{"formula": "Sc2Ge3Br12", "sg": "Pm", "xc": "r2SCAN+rVV10", "net spin moment [μB per atom]": 0.00}
{"formula": "hexagonal Pd2Fe", "sg": "P6_3/mmc", "xc": "r²SCAN", "heat of formation [eV atom⁻¹]": -0.11}
{"formula": "tetragonal NbCuK2O3Te", "sg": "P4/nmm", "xc": "HSE06", "theoretical band gap [eV]": 0.00}
{"formula": "Ga11N11HF", "sg": "Pmn21", "xc": "HSE06+D3", "theoretical band-gap energy (incl. SOC) [eV]": 3.47, "density [g cm⁻³]": 5.94, "energy relative to competing phases [meV atom⁻¹]": 11}
{"formula": "monoclinic Si8BC6N", "sg": "P2_1/m", "xc": "r²SCAN", "density [g cm⁻³]": 3.15, "energy relative to competing phases [meV atom⁻¹]": 134, "cohesive energy (E_coh) [eV atom⁻¹]": 6.14}
{"formula": "rhombohedral Os6Hf2Lu", "sg": "R-3m", "case": "(11-26) surface", "xc": "r²SCAN", "surface energy γ [J m⁻²]": 2.81}
{"formula": "monoclinic HfMgLu2O6", "sg": "P2_1/c", "xc": "r²SCAN", "shear modulus of elasticity [GPa]": 83, "E [GPa]": 213}
{"formula": "kravtsovite (Ag2PdS)", "case": "(530) surface", "xc": "r²SCAN", "surface energy γ [J m⁻²]": 0.71}
{"formula": "tetragonal HgFr2O2", "sg": "I4/mmm", "xc": "r2SCAN+rVV10", "volume [A^3/atom]": 29.1}
{"formula": "TeO2", "sg": "C2/c", "lab value": "TeO2 (P41212): cohesive energy = 3.57 eV per atom (heats of formation); TeO2 (tetragonal, P41212): density = 5.99 g/cm³ (298 K, X-ray density)", "xc": "r2SCAN+rVV10", "density [g cm⁻³]": 6.02, "energy relative to competing phases [meV atom⁻¹]": 40, "cohesive energy (E_coh) [eV atom⁻¹]": 3.82}
{"formula": "trigonal Hf2RbN3", "sg": "P-3m1", "case": "(0001) surface", "xc": "PBEsol", "workfunction [eV]": 1.51}
{"formula": "triclinic Nb8IrCr7O32", "sg": "P-1", "xc": "r2SCAN+U", "shear modulus of elasticity [GPa]": 105, "E [GPa]": 265}